Simulation summary

crystal  space group  functional  result
Ba2CdFe2O6Sr  C2/m  vdW-DF-cx  volume 15 Å³ per atom
B2NP  R3m  SevenNet-0 (machine-learned potential)  lowest optical phonon at the zone centre (negative if imaginary) 264.8 cm⁻¹